At the r2SCAN0 level, Sc2YAl2N5 [R-3m] shows a calculated E_g of 2.45 eV.

At the r2SCANh level, Cu2CdSiSe2Te2 [Fmm2] shows a calculated E_g of 1.13 eV.

According to HSE, tetragonal Al2BP2As [I-4m2] (uniaxial strain ε = +1% along [100]) has a calculated E_g of 1.43 eV.

According to vdW-DF-cx, monoclinic Y2Co2RhGe [C2/m] has a calculated E_g of 0.00 eV.

At the WC level, orthorhombic zirconium germanate [Cmmm] (uniaxial strain ε = -2.25% along [100]) shows a calculated E_g of 1.42 eV.

At the HSEsol level, hexagonal Li6AsBi [P-6m2] shows a calculated E_g of 0.72 eV.

At the r²SCAN level, rhombohedral Au3TaSSe3 [R3m] (same cell size and shape as Ag3TaSSe3) shows a calculated E_g of 0.46 eV.

At the CAM-B3LYP level, trigonal Sn4TiS4Se6 [P3m1] (at a pressure of 1 GPa) shows a calculated E_g of 3.43 eV.